First-principles data

1. TaS2, ultrathin sheet, two layers, parallel, S over Ta: LDA (VWN) electronic DOS in a window of about ±0.2 eV centered on the Fermi energy 0.743 states/eV per atom